First-principles data

formula, space group, method, specific surface energy [J m⁻²]
(1 -1 2)-oriented ZnZr6O surface, "P-1, No. 2", DFT-r2SCAN, 1.61